First-principles data

Ge(SiH3)3–OH + H2O (aqueous Ge–O cleavage, SiGe cluster model), adduct-free direct route in pure H₂O, 3 explicit waters in addition to the reactants; LC-ωPBE-D3(BJ)/SMD//B3LYP-D4 (remark: this method missed its lab check); Gibbs free energy of association of the separated reactants into the reactant complex at 25 °C 12.9 kJ/mol; Gibbs free energy of the transition state (Ge–O formation, Ge–O cleavage and 4 H transfers) relative to the separated reactants at 25 °C 108.3 kJ/mol; ΔG(separated reactants → product complex) at 25 °C 9.9 kJ/mol
beta-gallium oxide (C2/m), C–Li defect pair (C_O–Li_i), charge 0, spin 1/2, on the O site with 4 Ga at a mean 2.01 Å, about C1 symmetry, nucleus: O with 4 Ga at 1.87 to 2.12 Å, 3.09 Å from the atom with the most spin; r2SCAN on HSE06 geometries (remark: this charge is never the stable one); oxygen-17 quadrupole coupling constant (QCC) -2.30 MHz; N↑ − N↓ in the atom's Voronoi cell 0.042 electrons
beta-ZrF4 (100), ligand transfer F* + Ga(NMe2)3 → NMe2* + GaF(NMe2)2, which hands NMe2 to a top Zr atom (originally bonded to 6 F), 1.54 nm^2 surface supercell; RPBE//r2SCAN+rVV10 (remark: not checked against measurements); adsorption energy before reaction (negative if bound) 0.10 eV; energy change of reaction, separated reactants to products after desorption 0.21 eV; ΔE from separated reactants to adsorbed products, prior to desorption 0.69 eV; desorption energy of the gaseous reaction product -0.48 eV
reactant complex of the gas-phase ligand exchange Ni(acac)2 + SiH3N(CH3)2 → Ni(N(CH3)2)(acac) + SiH3OC(CH3)(CHC(CH3)(O)), triplet; acac: acetylacetonate; ωB97M-V//ωB97X-D3(BJ) (remark: not checked against measurements; a ground state's spin is unsure); 298 K enthalpy referenced to the isolated reactants -83.0 kJ/mol